Task: estimate the MACE-MPA-0 (machine-learned potential) result for a Bi-for-Hg substitution (BiHg) (site 1 of 2) in Hg2AgBSe4 in I-4, tetragonal (1/8 substitution).
Answer: energy of substitution 0.30 eV

Task: estimate the MACE-MPA-0 (machine-learned potential) result for an Ag-for-Zn substitution (AgZn) (site 4 of 6) in Zn3MgS2Se2 in P3m1, trigonal (1/18 substitution).
Answer: energy of substitution 1.82 eV

Task: estimate the LDA result for a Mn-for-Cr substitution (MnCr) in CrHfN in P4/nmm, tetragonal (1/8 substitution) (remark: doubtful: it includes the strain energy of another functional's geometry).
Answer: energy of substitution 1.07 eV

Task: estimate the r²SCAN result for a Sn-for-In substitution (SnIn) in Al4InBAs6 in P3m1, trigonal (1/4 substitution).
Answer: energy of substitution 1.13 eV

Task: estimate the r²SCAN result for a P-for-As substitution (PAs) (site 1 of 3) in AlGa2In3As6 in P1, triclinic (1/18 substitution).
Answer: energy of substitution -0.01 eV

Q: What does MACE-MPA-0 (machine-learned potential) give for a La-for-Sr substitution (LaSr) in SrSb2 in P21/m, monoclinic (1/8 substitution)?
A: The energy of substitution is -0.46 eV.

Task: estimate the LDA result for a Sn-for-Ga substitution (SnGa) in a sheet of GaRhSe3 (1/4 substitution) (remark: doubtful: it includes the strain energy of another functional's geometry).
Answer: energy of substitution 0.56 eV

Q: What does PBEsol give for a Zr-for-Y substitution (ZrY) in Pd4YMg3 in P4/mmm, tetragonal (1/4 substitution)?
A: The energy of substitution is 0.30 eV.

Task: estimate the PBEsol result for a N-for-P substitution (NP) in B1 indium monophosphide (1/16 substitution) (remark: doubtful).
Answer: energy of substitution 1.13 eV

Q: What does r²SCAN+rVV10 give for a P-for-Te substitution (PTe) (site 2 of 7) in Mo2Ti2SeTe7 in P3m1, trigonal (1/21 substitution)?
A: The energy of substitution is 0.62 eV.

Q: What does SCAN+rVV10 give for a Te-for-Sb substitution (TeSb) (site 3 of 3) in Ga7AsSb6 in Imm2, orthorhombic (1/12 substitution) (remark: doubtful: it includes the strain energy of another functional's geometry)?
A: The energy of substitution is 0.30 eV.

Task: estimate the r²SCAN+D3(BJ) result for a Br-for-S substitution (BrS) (site 1 of 7) in Zr2Hf2S7Se in P3m1, trigonal (1/28 substitution).
Answer: energy of substitution 0.21 eV

Task: estimate the MACE-MPA-0 (machine-learned potential) result for a Pd-for-Fe substitution (PdFe) (next to 8 Fe) in D03 GaFe3 (1/24 substitution).
Answer: energy of substitution 0.57 eV

Task: estimate the r²SCAN+rVV10 result for a Zr-for-Ga substitution (ZrGa) (site 1 of 2) in gamma-gallium monoselenide (1/14 substitution).
Answer: energy of substitution 0.81 eV

Q: What does BEEF-vdW give for a Cu-for-Ni substitution (CuNi) in NiPt3 in Pmmm, orthorhombic (1/8 substitution) (remark: doubtful: it includes the strain energy of another functional's geometry)?
A: The energy of substitution is -0.08 eV.

Task: estimate the r²SCAN+rVV10+SOC result for an As-for-Sn substitution (AsSn) (site 2 of 6) in Sn3GeSi2 in Cm, monoclinic (1/18 substitution) (remark: doubtful: it includes the strain energy of another functional's geometry).
Answer: energy of substitution 0.50 eV